ScAl3N4 (Pm, no. 6) ((100) plane strained biaxially by +1%) was studied in PET-OMat-S+D3(BJ) (machine-learned potential), where its energy relative to the unstrained cell equals 2.193 meV/atom and its mean in-plane stress, positive in tension equals 3.054 GPa. Within HSE06, Ag2CuSbTe4 (I-42m, no. 121) (uniaxially strained by -1% along [100]) is found to have an energy relative to the unstrained cell of 0.265 meV/atom and a uniaxial stress, positive in tension of -0.263 GPa. Within r2SCAN, Cu2ZnSiS4 (Pc) (+2% uniaxial strain along [100], other dimensions held) is found to have an energy relative to the unstrained cell of 3.818 meV/atom and a uniaxial stress, positive in tension of 3.355 GPa. Ac2YTl3Te6 (C2/m, no. 12) ((010) plane strained biaxially by +2%) was studied in r2SCAN, where its energy relative to the unstrained cell equals 5.266 meV/atom and its mean in-plane stress, positive in tension equals 1.054 GPa. SiSn (P63mc, no. 186) (ε_biax = -1.5% in the (0001) plane, all other strains zero) was studied in r2SCAN, where its energy relative to the unstrained cell equals 6.507 meV/atom and its mean in-plane stress, positive in tension equals -2.643 GPa. Within LDA, MgAgCl3 (P-31m, no. 162) (ε_biax = +2.4% in the (11-20) plane, all other strains zero) is found to have an energy relative to the unstrained cell of 6.788 meV/atom and a mean in-plane stress, positive in tension of 2.034 GPa. Pt4AgTiCu4 (Pmmm) (-4.5% biaxial strain in the (100) plane, other dimensions held) was studied in CHGNet 0.3.0 (machine-learned potential), where its energy relative to the unstrained cell equals 80.18 meV/atom and its mean in-plane stress, positive in tension equals -23.66 GPa. Al (Fm-3m) (-3.6% uniaxial strain along [111]) was studied in OFR2 (remark: doubtful: the k-mesh, or the interpolation on it, may be too coarse), where its energy relative to the unstrained cell equals 11.33 meV/atom and its uniaxial stress, positive in tension equals -6.350 GPa. SnGeSe4 (C2/m, no. 12) ((100) plane strained biaxially by +0.75%) was studied in LDA, where its energy relative to the unstrained cell equals 0.900 meV/atom and its mean in-plane stress, positive in tension equals 0.813 GPa. D019 WCo3 ((0001) plane strained biaxially by -1%) was studied in HSE06 (remark: doubtful), where its energy relative to the unstrained cell equals 4.673 meV/atom and its mean in-plane stress, positive in tension equals -6.731 GPa. K2InBiCl6 (R3, no. 146) (applied [11-20]–[0001] shear of +3.38%) was studied in r2SCAN, where its energy relative to the unstrained cell equals 0.817 meV/atom and its shear stress equals 0.227 GPa. Within r2SCAN, Na3Ag3Sb2 (R-3m, no. 166) (uniaxially strained by +1% along [0001]) is found to have an energy relative to the unstrained cell of 0.316 meV/atom and a uniaxial stress, positive in tension of 0.388 GPa.